DFT results

According to r2SCAN+rVV10, sodium tetrahydroxyborate (NaB(OH)4) [#14] has a hole mass (at 3° from c) of 4.2 m_e, a hole mass (at 3° from the normal to the bc plane) of 14 m_e and a hole mass (along b) of 30 m_e.
At the r2SCAN level, Na2SiTeO6 [#146] shows a hole mass (in the ab plane) of 11 m_e and a hole mass (along c) of 40 m_e.
According to r2SCAN+U, ScInW2O8 [P-3m1] has a hole mass (along c) of 1.8 m_e.
According to r2SCAN+rVV10, BiNdI6 [#5] has a hole mass (at 7° from [101]) of 1.2 m_e, a hole mass (at 8° from [10−1]) of 1.9 m_e and a hole mass (along b) of 3.1 m_e.
At the r2SCAN+rVV10 level, PuAgNaI6 [#149] shows a hole mass (in the ab plane) of 2.0 m_e and a hole mass (along c) of 1.3 m_e.
According to r2SCAN+rVV10, Pt3MnO8 [#166] has a hole mass (in the ab plane) of 3.8 m_e and a hole mass (along c) of 21 m_e.
According to r2SCAN, Sr2IO5 [C2] has a hole mass (along b) of 6.3 m_e and a hole mass (at 3° from c) of 15 m_e.
At the r2SCAN+rVV10 level, PuAgCsCl5 [#15] shows a hole mass (along c) of 38 m_e.